Computed values

| Formula | Symmetry | Case | Functional | Remark | Result |
|---|---|---|---|---|---|
| bare m-WO3(001) surface | - | ordered monolayer of the thiol C6H6S (R-SH → RS* + H*, R = phenyl, H* on a surface anion), 3.69 molecules/nm², 2 per cell | optB88-vdW on rev-vdW-DF2 geometries | not checked against measurements; protons moved, so the layer isn't quite the equation's product | reaction energy per molecule (from the uncoated surface and the gas, negative if favourable) -1.33 eV |
| amorphous InGaZnO_x (In/Ga/Zn molar ratio 1/1/4) | - | O atom (bonded to 1 In and 3 Zn at 1.91 to 2.14 Å), non-defective cell, melt-quench realization 4 | LAK on r2SCAN geometries | such values missed their lab check; a learned potential made the glass | quadrupole coupling C_Q of ¹⁷O -3.52 MHz |
| the reaction CH2N* → CH2* + N* on Si-terminated PtSi(011) (axes b < a < c) | - | - | r2SCAN+rVV10//rev-vdW-DF2 | not checked against measurements; the surface itself rearranges | reaction energy (each species adsorbed separately) 1.11 eV |
| low-cristobalite SiO2(101) carrying 4.9 single silanol (≡Si–OH) sites per nm² | - | etch step (*O)SiF3 + SF4(g) → *OSF3 + SiF4(g) (SF4 breaking the last Si-O back bond; once the site has reacted with 2 HF), supercell cross-section 1.63 nm² | rev-vdW-DF2//r2SCAN+rVV10 | r2SCAN+rVV10 missed its lab check on barriers | activation barrier (from the adsorbed state) 0.96 eV; transition-state energy (relative to the separated reactants) 0.49 eV; reverse barrier (from the adsorbed products) 0.55 eV |
| pristine Mo(110) | - | reaction MoO2(acac)2 → MoO(acac)2* + O* (MoO2(acac)2 = bis(acetylacetonato)dioxomolybdenum) at a full inhibitor layer of aniline (bound by aniline → C6H6N* + ½ H2; 2.6 per nm²), simulation cell cross-section 1.54 nm² | optB88-vdW//r2SCAN+rVV10 | not checked against measurements | reaction energy (from the separated reactants to the adsorbed products) -1.72 eV |
| gas-phase reaction InI → In + I | - | - | CCSD(T)//PBE0-D3(BJ) | not checked against measurements; spin-orbit coupling is treated only roughly | bond dissociation enthalpy at 298 K 306.3 kJ/mol |
| pristine W(110) | - | methoxo(methyl)bis(methylcyclopentadienyl)hafnium adsorbed, 1.13 nm² supercell, gas pressure 10 Pa | transition-state theory on r2SCAN+rVV10 | crowded by its periodic images; the adsorbed molecule has a nearly broken bond | log10 of the equilibrium fractional coverage by the intact molecule, ignoring reactions (250 °C) 0.0 |
| silicon (space group Fd-3m) substitutionally doped with tellurium to 2.3×10²⁰ atoms/cm³ (0.463 atomic percent) | - | periodically doped with neutral impurities, r2SCAN cell parameters from before doping, excluding SOC | LAK on r2SCAN geometries | not checked against measurements; its carriers are neither clearly free nor bound | shift of the valence band edge on doping (aligned at the host's cores) -0.023 eV; spectral weight kept by the valence band edge 99 %; share of the valence band edge on Te 0.6 %; spin splitting of the valence band edge (minority minus majority) 0.001 eV |
| amorphous ternary oxide containing indium and gallium in a mole ratio of 1 to 5 | - | O atom (bonded to 1 In and 2 Ga at 1.81 to 2.20 Å), non-defective cell, melt-quench realization 1 | LAK on r2SCAN geometries | such values missed their lab check; a learned potential made the glass | quadrupole coupling C_Q of ¹⁷O -4.27 MHz |
| HF2⁻-mediated Hf–O bond scission in the HfO2 model cluster Hf(OH)3-OHf(OH)3 in water | - | microsolvated by 3 extra waters, 1 mol/L etchant, metal binds the entering ligand first | ωB97M-V/SMD//B3LYP-D4 | this method missed its lab check; includes the metal's uptake of water; the metal may hold too few waters; forms with a further bridge, which can be much lower, were left out | Gibbs energy of the third intermediate relative to the separated reactants (with the bond whole and a new group other than water on the metal, 25 °C) -174.4 kJ/mol; Gibbs energy of the fourth transition state relative to the separated reactants (Hf-O breaks, 25 °C) -126.2 kJ/mol; Gibbs energy of the product complex relative to the separated reactants (25 °C) -128.9 kJ/mol |
| NiAl (CsCl prototype) with Ni replaced by Al at the Σ5 [001](310) STGB | - | solute concentration per unit boundary area: 3.86 nm⁻² | DFT-r2SCAN | the solute changed the boundary's structure | shortest Al-Ni distance 2.30 Å; shortest Al-Al distance 2.72 Å; expansion normal to the boundary, relative to the clean one 0.21 Å |
| amorphous InGaZnO_x (In/Ga/Zn molar ratio 10/1/1) | - | O atom (neighbours In at 2.08 Å (which has 3 O), In at 2.16 Å (5 O), In at 2.18 Å (5 O), In at 2.60 Å (6 O); 2.26 Å from the defect) at an O vacancy (charge +1; the missing O was bonded to 3 In; nearest metals In at 1.7 Å, In at 2.1 Å, In at 2.7 Å, In at 3.0 Å and In at 3.5 Å) | DFT-r2SCAN | not checked against measurements; a learned potential made the glass; the structure isn't a minimum in HSE06; this form is never the stable one in HSE06 | isotropic ¹⁷O hyperfine coupling -35.7 MHz; principal ¹⁷O hyperfine value (smallest in size) -20.0 MHz; principal ¹⁷O hyperfine value (middle in size) -20.5 MHz; principal ¹⁷O hyperfine value (largest in size) -66.5 MHz |
| cyclo[CH(O)CHCH2CHCHCH]* → cyclo[CH(O)CHCHCHCHCH]* + H* on Ir(111) | - | - | rev-vdW-DF2 | not checked against measurements | reaction energy (each species adsorbed separately) -0.29 eV |
| a-InGaZnO4 at a low density of 5.53 g/cm³ | - | O atom (bonded to 2 In and 2 Ga; 2.83 Å from the defect) at an O vacancy holding one H (charge -1; as H on metal; the missing O was bonded to 2 In and 1 Zn; nearest metals In at 2.0 Å, In at 2.1 Å, Zn at 2.7 Å, Zn at 3.5 Å and In at 3.6 Å) | LAK on r2SCAN geometries | such values missed their lab check; a learned potential made the glass; it may ionize in a larger cell; metals trap two of the electrons, and in HSE06 such forms are almost never as stable as charge +1; the sign means little, as η is near 1 | quadrupole coupling C_Q of ¹⁷O 2.34 MHz |
| magnesium aluminum oxide spinel | No. 227 | B_O center | DD-RSH-CAM | the host's gap may be too wide | transition level above valence band (+3/+2) 5.38 eV; transition level below conduction band (+3/+2) 3.86 eV; transition level above valence band (0/-1) 6.85 eV; transition level below conduction band (0/-1) 2.39 eV; transition level above valence band (-1/-2) 7.63 eV; transition level below conduction band (-1/-2) 1.60 eV |
| gas-phase reaction MoO2HCl → MoO2 + HCl | - | - | transition-state theory on ωB97M(2)//PBE0-D3(BJ) | not checked against measurements; the saddle lies below the separated products; the products need a change of spin | log10 of the high-pressure rate constant in s⁻¹ (200 °C) -17.2; log10 of the high-pressure rate constant in s⁻¹ (300 °C) -11.2; log10 of the high-pressure rate constant in s⁻¹ (400 °C) -7.2 |
| the aqueous cleavage of the Si-N bond of Si(OH)3-NHSiF3 (a cluster model of silicon nitride) by H3PO4 | - | 3 further explicit waters, etchant at 1 mol/L, associative path | PBE0-D3(BJ)/SMD//B3LYP-D4 | this method missed its lab check; the change with temperature is unreliable; ωB97M-V's Si-N barriers are far below those from measured etch rates | log10 of the Eyring rate per bond in s⁻¹ (80 °C, 1 mol/L of etchant) 1.9; log10 of the Eyring rate per bond in s⁻¹ (160 °C, 1 mol/L of etchant) 1.8 |
| gaseous ScCp2 | - | name: bis(cyclopentadienyl)scandium | PBE0-D3(BJ)//ωB97X-D3(BJ) | not checked against measurements; a ground state's spin is unsure; more diffuse functions might bind the anion more; the ion is at best metastable | adiabatic electron affinity 0.08 eV; anion vertical detachment energy 0.24 eV |
| amorphous Ta2O5 surface with an OH density of 4.7 nm⁻² | - | reaction O-H* + Ru(EtCp)2 → O-Ru(EtCp)* + EtCpH (Ru(EtCp)2 = bis(ethylcyclopentadienyl)ruthenium) at a full inhibitor layer of trimethoxy(propyl)silane (bound by Si(nPr)(OMe)3 + H* → SiC5H13O2* + CH4O; 1.6 per nm²), less one molecule per cell,, simulation cell cross-section 1.27 nm² | rev-vdW-DF2//r2SCAN+rVV10 | not checked against measurements; one patch of a glass that a learned potential made; the slab has a lower form | reaction energy (from the separated reactants to the adsorbed products) -0.32 eV; reaction energy (from the separated reactants to the separated products) 1.71 eV |
| loss of a C atom from CCHCHC* to the Ru(0001) surface, leaving CHCHC* + C* | - | - | optB88-vdW//rev-vdW-DF2 | the same calculation in rev-vdW-DF2 missed its lab check | activation barrier from the adsorbed reactant 1.33 eV |
| cassiterite (stannic oxide) | - | Fe_Sn center, charge -1, spin 5/2, about D2h symmetry, nucleus: Sn with 6 O at 2.06 to 2.07 Å, 5.86 Å from the atom with the most spin, mean of 4 alike | PBEsol on HSE06 geometries | - | net spin on the atom (in its Voronoi cell) 0.000 electrons |
| wurtzite GaN with In on 33.3% of the cation sites | - | (0001) film at 0% biaxial strain, one quasi-random Ga32In16N48 cell, uniform polarization reversal through the layered hexagonal structure | DFT (LDA) | the same calculation in r2SCAN+rVV10 missed its lab check; real films switch at far lower fields | intrinsic coercive field from the path's steepest slope (forward) 41.5 MV/cm; intrinsic coercive field from the path's steepest slope (backward) 42.5 MV/cm |
| fluorinated rutile TiO2(110), with 5.2 terminal F and 5.2 bridging F per nm² | - | band of the Ti-F stretch of F bonded to Ti (mixed with the motion of the slab's own bonds; one mode per cell), 1.1 nm² cell | rev-vdW-DF2 | one of several forms of this termination | mean length of the stretching bonds 1.765 Å |
| gaseous Si(nBu)F2 | - | name: butyldifluorosilicon | ωB97X-D3(BJ) | - | Si-C distance (center to ligand) 1.873 Å; Si-F distance (center to ligand) 1.607 Å; C-Si-F angle 108 degrees; F-Si-F angle 106 degrees |